InGaZnO4 in a low-density amorphous state at 5.53 g/cm³, Ga atom (neighbours O at 1.82, 1.83 and 1.87 Å; H at 1.64 Å; nearest metal Ga at 3.11 Å; 1.64 Å from the defect) at an O vacancy holding two H (charge 0; as two H on metals; the missing O was bonded to 3 In and 1 Ga; nearest metals Ga at 1.9 Å, In at 2.3 Å, In at 2.4 Å, In at 2.8 Å and In at 3.6 Å) by DFT (r2SCAN) (remark: not checked against measurements; a learned potential made the glass; includes a lasting rearrangement of the glass; with the core hole its sign may differ) → initial-state contribution to the Ga 1s binding energy shift from the average over Ga atoms in the defect-free film 0.07 eV, initial-state Ga 1s core-level binding energy shift relative to the same atom in the defect-free structure 0.32 eV